Computed values

## WO₃ (tungstic oxide) (Cmcm, orthorhombic)
PBE results
lattice constant a: 5.512 Å
lattice constant b: 5.537 Å
lattice constant c: 7.537 Å
density: 6.694 g/cm³
mean distance to the nearest neighbour: 1.823 Å
shortest distance from O to its first shell of neighbours: 1.794 Å
experimental value: WO3 (P21/c): density = 7.16 g/cm³ (specific gravity)

## InBP₂ (P3m1, trigonal)
PBEsol results
lattice constant a: 3.601 Å
lattice constant c: 6.316 Å
density: 4.392 g/cm³
mean distance to the nearest neighbour: 2.124 Å